{"compound": "Al2BeCSi", "space_group": "P3m1", "system": "at 3 GPa", "method": "DFT-PBEsol", "density of states N(E) averaged over approximately E_F ± 0.2 eV [states/eV per atom]": 0.105}
{"compound": "TaRuAgAl", "space_group": "F-43m", "method": "DFT-PBE", "density of states N(E) averaged over approximately E_F ± 0.2 eV [states/eV per atom]": 0.957, "mean magnitude of the group velocity on the Fermi surface [10⁵ m/s]": 2.552}
{"compound": "ordered FeSe0.5Te0.5", "system": "2D sheet", "method": "DFT-PBEsol", "remark": "doubtful", "density of states N(E) averaged over approximately E_F ± 0.2 eV [states/eV per atom]": 0.486, "spin polarisation near the Fermi level [%]": -30.76}
{"compound": "alpha-tungsten carbide", "system": "+1.2% [1-100]/[11-20] shear strain", "method": "DFT-r2SCAN", "density of states N(E) averaged over approximately E_F ± 0.2 eV [states/eV per atom]": 0.131, "E(ε) − E(0) [meV atom⁻¹]": 1.150, "shear stress τ [GPa]": 2.950}